* O vacancy near the amorphous SiO$_{2}$/β-Ga$_{2}$O$_{3}$($\bar{2}$01) interface, 6.1 Å into the β-Ga2O3 from interface 2, at a site bonded to 4 Ga, Fermi level at the VBM of β-Ga2O3, against O2 molecules: HISS (remark: one site in one model; not converged with the cell's size; an unsure charge correction; not checked against measurements) formation energy (charge +2) -2.59 eV
* bare rutile TiO2(110), ordered monolayer of the alcohol C8H18O (R-OH → RO* + H*, R = octyl, H* on a surface anion): optB88-vdW on rev-vdW-DF2 geometries (remark: not checked against measurements; sensitive to the slab's thickness; a small difference, which magnifies errors; at one density or more, protons moved, so the layer isn't quite the equation's product) reaction energy per added molecule (on going from 2.61 to 3.49 per nm², negative if favourable) -2.5 eV, reaction energy per added molecule (on going from 3.49 to 5.23 per nm², negative if favourable) -1.1 eV
* SiO$_{2}$(101) (α-cristobalite, 4.9 single silanols/nm²), band of the O-H stretch of weakly hydrogen-bonded OH bonded to Si (one mode per cell) at the reacting site before the step Ge-O-H* + Hf(NMe2)4 → Ge-O-Hf(NMe2)3* + HNMe2 (earlier: GeCl4 binds at O-H and loses Cl as HCl, then H2O replaces the grafted group's Cl with OH, releasing HCl (three times)), computational cell 1.6 nm² in area: rev-vdW-DF2 (remark: not checked against measurements) infrared intensity (per cell, field normal to the surface) 2.1 km/mol
* HF$_{2}$⁻ attack on a Sn(OH)$_{3}$-OSn(OH)$_{3}$ cluster representing SnO$_{2}$ with Sn–O bond rupture in aqueous medium, 3 extra explicit H2O, [etchant] = 1 M, incoming ligand coordinates to the metal first: PBE0-D3(BJ)/SMD//B3LYP-D4 (remark: this method missed its lab check; includes the metal's uptake of water; the metal may hold too few waters; forms with a further bridge, which can be much lower, were left out) Gibbs energy of the reactant complex relative to the separated reactants (25 °C) -73.6 kJ/mol, Gibbs energy of the first transition state relative to the separated reactants (Sn-F forms and H transfer, 25 °C) -54.1 kJ/mol, Gibbs energy of the first intermediate relative to the separated reactants (with the bond whole and a new group other than water on the metal, 25 °C) -96.0 kJ/mol, Gibbs energy of the second transition state relative to the separated reactants (Sn-F forms, 25 °C) -66.3 kJ/mol, Gibbs energy of the second intermediate relative to the separated reactants (with the bond whole and a new group other than water on the metal, 25 °C) -130.3 kJ/mol, Gibbs energy of the third transition state relative to the separated reactants (Sn-O breaks, 25 °C) -79.3 kJ/mol
* O interstitial in an amorphous Ga-Zn mixed oxide (Ga:Zn = 1:2 by moles of metal), at a site where it rests at charge 0 as a peroxide ion, with O bonded to Ga at 1.97 Å, Zn at 2.29 Å, and O bonded to Zn at 2.05 Å, Ga at 2.11 Å, Zn at 2.21 Å: HSE06 (relaxed in HSE06) (remark: a learned potential made the glass; not checked against measurements, and a related check on crystals missed; the RPA puts such levels lower in energy; one site in one model) transition level below conduction band (0/-2) 1.12 eV
* Si(111), with one OH on each top Si atom, ordered monolayer of the silanetriol C12H28O3Si (O-H* + R-Si(OH)3 → O-Si(OH)2R* + H2O, R = dodecyl), 3.91 molecules per square nanometre, with 2 in the computational cell: optB88-vdW on rev-vdW-DF2 geometries (remark: this kind of calculation missed its lab check; such changes were mostly too negative; the silanes aren't cross-linked) change in work function on coating (the step in the vacuum level, with no band bending) 0.62 eV
* Int-1 in the proton-assisted (H$_{3}$O⁺) aqueous hydrolysis of the Si-N bond in the silicon nitride model SiF$_{3}$-NHSi(NH$_{2}$)$_{3}$, 3 further explicit waters, etchant at 1 mol/L, associative path; at this point: adduct: B3LYP-D4/C-PCM Si-N distance (bond to the leaving group) 1.728 Å, Si-O distance (new bond) 1.724 Å, angle between the new bond and the bond to the leaving group 123 degrees
* NO/θ-CuAl$_{2}$(101) (Al/Cu-terminated), slab area 1.41 × 10⁻¹⁴ cm² per cell: RPBE//rev-vdW-DF2 (remark: not checked against measurements; at best metastable in rev-vdW-DF2) mean adsorption energy per adsorbate (negative if bound) (0.7 per nm²) -2.15 eV
* Li-for-W substitution in amorphous W$_{50}$Si$_{20}$N$_{30}$, avg. over sites: PBEsol on r²SCAN geometries (remark: not checked against measurements; a learned potential made the glass) substitution energy (against bulk Li and bulk W) 0.08 eV
* β-Si3N4(0001) with 6.0 NH2 and 6.0 NH per nm², band of the rock of CH3 bonded to N (mixed with the N-C stretch of CH2 bonded to C and N; rock of CH3 bonded to C; the higher in wavenumber of 2 such; one mode per cell) at the reacting site after the step N-Hf(NH2)(NEtMe)2* + NH3 → N-Hf(NH2)2(NEtMe)* + HNEtMe (earlier: Hf(NEtMe)4 binds at N-H and loses NEtMe as HNEtMe, then NH3 replaces the grafted group's NEtMe with NH2, releasing HNEtMe), 1.5 nm² cell: r²SCAN+rVV10 (remark: such values missed their lab check in r2SCAN+rVV10; the product may have lower forms) harmonic wavenumber 1238 cm-1, harmonic wavenumber with D in place of H 1167 cm-1
* hydroxylated monoclinic HfO$_{2}$($\bar{1}$11) surface (2.3 terminal OH/nm², 2.3 bridging OH/nm²), surface O atom (bonded to Hf, and to V of the adsorbate; 0.1 Å above the adsorbate-free surface's top heavy atom) beside the adsorbed product of the step O-H* + VOCl3 → O-VOCl2* + HCl, coverage = 0.76/nm2: HSE06 ΔSCF on r²SCAN+rVV10 geometries (remark: its lab check passed, but had no case like this; the product may have lower forms) core-level O 1s binding energy (from the vacuum level of the adsorbate-free surface, calibrated to one measured line) 535.94 eV, core-level O 1s binding-energy shift (relative to the substrate's own line) 0.75 eV
* isolated slab with 6 metal-atom layers built from bulk P21/c Hf$_{0.5}$Zr$_{0.5}$O$_{2}$ in the ($\bar{1}$11) orientation, Hf and Zr in alternate planes, bare, doped with 1 La for Hf and 1 F for O per 44 Å² cell, dopants in the outermost cation layer: r²SCAN+rVV10 (remark: not checked against measurements) mean effective coordination number of La 5.9, mean bond length of La 2.391 Å, mean Bader charge of La 2.17 e, mean number of cations bound to F 2, mean bond length of F 2.180 Å, mean Bader charge of F -0.78 e
* clean (111) surface of rhodium, C atom (bonded to 3 H and S) of intact adsorbed MeSH, coverage = 1.01/nm2: r²SCAN ΔSCF on r²SCAN+rVV10 geometries (remark: not checked against measurements; at best metastable, as a reacted form is lower) core-level C 1s binding-energy shift (relative to C bonded to 3 H and S in gaseous MeSH, after adding the adsorbate-free surface's work function) -1.47 eV, initial-state part of the C 1s shift (relative to C bonded to 3 H and S in gaseous MeSH, after adding the adsorbate-free surface's work function) 1.50 eV, final-state (screening) part of the C 1s shift (relative to C bonded to 3 H and S in gaseous MeSH, after adding the adsorbate-free surface's work function) -2.97 eV
* hydroxyl-covered (0001) face of alpha-Al$_{2}$O$_{3}$ bearing 15.3 bridged OH groups per square nanometre, I atom (bonded to In; accepting 2 H bonds from O; one of 3 alike) of intact adsorbed InI3, coverage = 0.73/nm2: PBEsol ΔSCF on r²SCAN+rVV10 geometries (remark: not checked against measurements) core-level I 3d5/2 binding-energy shift (relative to I bonded to In in gaseous InI3) -3.02 eV
* baddeleyite (ZrO$_{2}$), substitutional Pb impurity at the Zr site, charge +1, spin 1/2, about C1 symmetry, nucleus: Zr with 7 O at 2.08 to 2.23 Å, 2.08 Å from the atom with the most spin: DD-PBE0 on HSE06 geometries (remark: the isotropic part lacks core polarization) axial ⁹¹Zr hyperfine coupling b (A∥ = a + 2b) -0.62 MHz
* bare CoSi2(111), ending in a Si-Co-Si trilayer, C atom (in a molecule with no bond to the surface; bonded to 2 H, C and Ga; one of 3 alike) of intact adsorbed GaEt3, coverage 0.91 per nm²: r²SCAN ΔSCF on r²SCAN+rVV10 geometries (remark: its lab check passed, but had no case like this; at best metastable, as a reacted form is lower; a charge-transfer final state, so the main line may lie higher) core-level C 1s binding energy (from the Fermi level, calibrated to one measured line) 282.19 eV